Formula; Space group; Case; Theory; Remark; Result
GeN2OSi; P21, monoclinic; -; DFT (LDA); doubtful: it includes the strain energy of another functional's geometry; formation energy -1.3 eV per atom
SnGe3Te4; Cm; neutral Te vacancy (site 1 of 3), 24-atom cell; DFT-PBEsol; -; "mean outward shift of the defect site's first shell of neighbours -0.594 Å; largest shift of a host atom 3.099 Å"
Ge11Si; P3m1, trigonal; -; DFT-PBEsol; -; "shear modulus (Hill average) 49.59 GPa; Young's modulus (Hill average) 120.4 GPa; elastic constant C11 142.6 GPa; elastic constant C12 36.66 GPa; elastic constant C13 30.24 GPa"
NaHS; P21/m; (100) surface, 11.3 Å film; PET-OMAD-S+D3(BJ) (machine-learned potential); -; surface energy 0.5 J/m²
AcN; P63mc; -; DFT-PBEsol; -; density of states within about 0.2 eV of the Fermi level 0.075 states/eV per atom
HfTe4Ti; -; nanosheet; DFT (LDA); -; density of states within about 0.4 eV of the Fermi level 0.389 states/eV per atom
BiSbTe3; R3m, rhombohedral; nanosheet, 1 monolayer; PBE+D3(BJ); doubtful; ionization energy 5.1 eV
SeTeZn2; P2, monoclinic; -; PBE+D3(BJ); -; hole mass (harmonic mean over directions) 0.126 m_e
F6KMg2Na; P4/mmm, tetragonal; -; HSE06@PBE; -; "calculated widest gap near the Fermi level 8.786 eV; calculated gap between filled and empty levels 8.786 eV"
BaGa8Sr; C2/m, monoclinic; -; PBE+D3(BJ); doubtful: it includes the strain energy of another functional's geometry; formation energy -0.5 eV per atom
GaS; P-6m2; -; GLLB-SC; -; electron effective mass 0.55 electron masses
AlAsInP; P3m1, trigonal; S dopant on an As site (S_As), sublattice concentration 1/9; DFT-PBE; -; "lattice constant a 4.101 Å; lattice constant c 6.808 Å; mean distance from the doped site to its 4 nearest neighbours 2.574 Å; change in volume per atom -0.346 %"
α-PbO; P4/nmm; sheet, 2 layers; rev-vdW-DF2; -; "mean distance to the nearest neighbour 2.338 Å; height between the outermost atoms 7.547 Å; mean spacing of the layers 5.140 Å"
Nb3AsP2; Cm; C substituting for As (site 1 of 2), 16.7% C; DFT-PBE; -; density of states within about 0.4 eV of the Fermi level 0.297 states/eV per atom
GeO4Si; C2221, orthorhombic; Ag dopant on a Si site (Ag_Si), sublattice concentration 1/4; DFT-PBE; doubtful: it includes the strain energy of another functional's geometry; substitution energy 10.7 eV
AgCl; -; (001) film, about 11 Å thick, with Li for the outermost Ag; r2SCAN+rVV10; -; electron affinity 2.9 eV
La2Sn3Zn6; P-62m, hexagonal; -; DFT-PBEsol; -; volume 21 Å³ per atom
Cd3Hg3S3Se2Te(10-10); P31m, trigonal; 19.3 Å thick film; PET-MAD-S 1.6 (machine-learned potential); -; surface energy 0.2 J/m²
S4SnZr; P2/m, monoclinic; -; r2SCAN+D3(BJ); doubtful: the gap is so narrow that the bands may be inverted; hole mass (harmonic mean over directions) 0.641 m_e
N3Sc2Y(001); Immm, orthorhombic; 14.7 Å thick film; DFT-PBE; -; work function 3.6 eV
rock-salt LaP; -; Sr dopant on a La site (Sr_La), sublattice concentration 1/16; PET-MAD-S 1.6 (machine-learned potential); -; substitution energy 1.2 eV
Zr3CN2; P-3m1; -; DFT-PBEsol; -; "lattice constant a 3.254 Å; lattice constant c 7.943 Å"
RuIr; P-6m2; (11-20) surface, 6.8 Å film; PET-OMat-S (machine-learned potential); -; surface energy 3.1 J/m²
SiGe; P-6m2; N substituting for Ge, under +0.8% of biaxial strain in the (0001) plane, 1 in 18; DFT-PBE; doubtful; "net spin moment of the cell 0.408 μB; largest spin moment on one atom 0.097 μB"
BiSb3Te6; Cm; -; PBE+D3(BJ); -; density of states within about 0.4 eV of the Fermi level 0.184 states/eV per atom
Br6CsGe2Rb; Pm, monoclinic; neutral Ge interstitial (Ge_i), 30-atom supercell; r2SCAN0; -; "calculated widest gap near the Fermi level 3.239 eV; calculated gap between filled and empty levels 3.239 eV"
C3MoSi2(010); Imm2, orthorhombic; 19.2 Å thick film; DFT-PBEsol; -; "mean distance to the nearest neighbour 1.874 Å; distance between the film's outermost nuclei 17.69 Å; shortest distance between two atoms 1.772 Å"
Mo2SeTe3; P3m1; neutral Te vacancy (site 1 of 3), 24-atom cell; rev-vdW-DF2; -; calculated gap between filled and empty levels 0.000 eV
Hf2Nb2S10Zr; -; nanosheet; r2SCAN+SOC; -; work function 5.8 eV
Y3In2Ga3N8; Cm; -; PET-OMAD-S (machine-learned potential); -; volume 12 Å³ per atom
MoN2Ti(10-10); P-3m1, trigonal; 12.3 Å thick film; r2SCAN+SOC; doubtful: it includes the strain energy of another functional's geometry; surface energy 1.5 J/m²
Hf2O8TiZr; Pmm2, orthorhombic; F dopant on an O site (F_O) (site 2 of 6), sublattice concentration 1/16; DFT-PBE; -; substitution energy 0.7 eV